Simulation summary

Q: What does r2SCAN give for V₂MoCr₂ (space group R-3m, #166)?
A: The main component V_zz of the EFG tensor at V is -0.01 ×10²¹ V/m², the main component V_zz of the EFG tensor at Mo is 2.28 ×10²¹ V/m², the (V_xx − V_yy)/V_zz at the Mo site is 0.00, the abs(C_Q) for Mo is 1.21 MHz, the highest nuclear quadrupole resonance frequency of molybdenum is 0.364 MHz and the main component V_zz of the EFG tensor at Cr is 0.41 ×10²¹ V/m².